First-principles data

According to HSE06, Li8Sn (I4/mmm) has a D(E) averaged from about 0.2 eV below to about 0.2 eV above EF of 0.292 states/eV per atom.
According to r2SCAN-L, TiMn2S6 (C2/m) has a D(E) averaged from about 0.2 eV below to about 0.2 eV above EF of 0.184 states/eV per atom, a degree of spin polarisation around EF of -23.73 % and a highest spin moment of any atom of 2.825 Bohr magnetons.
At the MACE-MPA-0 (machine-learned potential) level, MnCo3 (P4/mmm) shows a C44 of 134.3 GPa and a Hill-averaged Poisson ratio of 0.328.
According to MGGAC, ScZr2In3 (Cmmm) has a D(E) averaged from about 0.2 eV below to about 0.2 eV above EF of 0.745 states/eV per atom.
According to r2SCAN+rVV10, TiMoReS6 (P3m1) (under 1 GPa pressure) has a magnetic moment of 0.1 μ_B/atom.
At the PET-MAD-S 1.6 (machine-learned potential) level, MgSn2P2 (R-3m) shows a lowest optical-branch frequency at the BZ center (negative for an imaginary mode) of 68.31 cm-1.
At the PBEsol level, Li2SiSeO6 (R3) shows a C13 of 13.86 GPa, a C33 of 124.5 GPa, a C44 of 19.52 GPa and a Hill-averaged Poisson ratio of 0.273.
At the PBEsol level, Ba2Mg4PbSn3 (P-4m2) shows a calculated band-gap energy of 0.0 eV.
According to PBEsol, TiV2N (P4/nmm) (remark: without LO-TO splitting) has a highest optical phonon frequency at Γ of 634 cm-1.
At the r2SCAN level, In2MnSn2S6 (C2/m) shows a D(E) averaged from about 0.4 eV below to about 0.4 eV above EF of 0.156 states/eV per atom, a degree of spin polarisation around EF of -5.53 % and a highest spin moment of any atom of 4.330 Bohr magnetons.
According to PBEsol, Li2BaSiO4 (I-42m) has a calculated minimum direct band gap of 4.746 eV.
According to evGW0@r2SCAN, Ge2H6O2S (Cmcm) (uniaxial strain ε = -0.75% along [010]) has a calculated minimum direct band gap of 5.708 eV.